DFT results

According to r²SCAN+rVV10, CaAuBi (space group F-43m) has a computed band gap E_g of 0.0 eV.